Simulation summary

According to HSE06 ΔSCF on r²SCAN+rVV10 geometries, a Ge atom (bonded to 4 F, and to O of the surface) of intact adsorbed GeF4 on hydroxylated α-Al₂O₃(0001) (15.3 bridging OH/nm²) (surface coverage 0.73 nm⁻²) (remark: not checked against measurements; a 3p hole stands in for the 3d one; less sure, as electrons probably drifted into a level that the hole pulls down) has a Ge 3d5/2 XPS peak shift in binding energy, referenced to Ge with 4 bonded F neighbours in GeF₄ vapour of -3.75 eV.

At the RPBE ΔSCF on r²SCAN+rVV10 geometries level, a Ge atom (in C3H9GeO3; bonded to 3 O, and to Cu of the surface) of reacted Ge(OMe)4 (split into C3H9GeO3 (on Cu) and CH3O (on Cu)) on adsorbate-free Cu (111) facet (surface coverage 1.14 nm⁻²) (remark: not checked against measurements; a 3p hole stands in for the 3d one; other products may be lower) shows a core-level Ge 3d5/2 binding-energy shift (relative to Ge bonded to 4 O in gaseous Ge(OMe)4, after adding the adsorbate-free surface's work function) of -2.39 eV.